r²SCAN+U run on delafossite copper(I) ferrite(01-12) slab finished: valence band maximum below the vacuum level = 5.01 eV